Calculations on Ba2VCl6 (barium vanadium chloride) (P21/c) with r2SCAN+U+rVV10 shifted to the HSE06 gap yield an onset of direct absorption at 1 per μm of 5.12 eV, a calculated onset above band gap of 0.73 eV, an onset of direct absorption at 10 per μm of 6.81 eV, a direct absorption at 589 nm of 0.00 per μm and an efficiency of an ideal solar cell 0.5 μm thick by direct absorption of 0.0 %. With r2SCAN+rVV10 shifted to the HSE06 gap, we obtain for KTlGa2Br8 (potassium thallium gallium bromide) (R-3) an onset of direct absorption at 1 per μm of 4.93 eV, a calculated onset above band gap of 0.02 eV, an onset of direct absorption at 10 per μm of 5.33 eV, a direct absorption at 589 nm of 0.00 per μm and an efficiency of an ideal solar cell 0.5 μm thick by direct absorption of 0.0 %. With r2SCAN+rVV10 shifted to the HSE06 gap, we obtain for C9H8S3 (P212121) an onset of direct absorption at 1 per μm of 3.33 eV, a calculated onset above band gap of 0.01 eV, an onset of direct absorption at 10 per μm of 3.40 eV, a direct absorption at 589 nm of 0.00 per μm and an efficiency of an ideal solar cell 0.5 μm thick by direct absorption of 2.1 %. Calculations on C12H11N3O3 (P-1) with r2SCAN+rVV10 shifted to the HSE06 gap yield an onset of direct absorption at 1 per μm of 3.59 eV, a calculated onset above band gap of 0.09 eV, an onset of direct absorption at 10 per μm of 3.65 eV, a direct absorption at 589 nm of 0.00 per μm and an efficiency of an ideal solar cell 0.5 μm thick by direct absorption of 0.9 %. Calculations on La6NiGe2S14 (P3) with r2SCAN shifted to the HSE06 gap yield an onset of direct absorption at 1 per μm of 3.01 eV, a calculated onset above band gap of 0.23 eV, an onset of direct absorption at 10 per μm of 3.75 eV, a direct absorption at 589 nm of 0.00 per μm and an efficiency of an ideal solar cell 0.5 μm thick by direct absorption of 4.4 %. Calculations on LiSnAsF6 (P3) with r2SCAN+rVV10 shifted to the HSE06 gap yield an onset of direct absorption at 1 per μm of 5.35 eV, a calculated onset above band gap of 0.16 eV, an onset of direct absorption at 10 per μm of 5.51 eV, a direct absorption at 589 nm of 0.00 per μm and an efficiency of an ideal solar cell 0.5 μm thick by direct absorption of 0.0 %. Calculations on BaYF5 (barium yttrium fluoride) (C2/c) with r2SCAN shifted to the HSE06 gap yield an onset of direct absorption at 1 per μm of 9.65 eV, a calculated onset above band gap of 0.06 eV, an onset of direct absorption at 10 per μm of 10.26 eV, a direct absorption at 589 nm of 0.00 per μm and an efficiency of an ideal solar cell 0.5 μm thick by direct absorption of 0.0 %. Calculations on Sr2CuGe2O7 (P-421m) with r2SCAN shifted to the HSE06 gap yield an onset of direct absorption at 1 per μm of 3.82 eV, a calculated onset above band gap of 0.01 eV, an onset of direct absorption at 10 per μm of 3.85 eV, a direct absorption at 589 nm of 0.00 per μm and an efficiency of an ideal solar cell 0.5 μm thick by direct absorption of 0.2 %.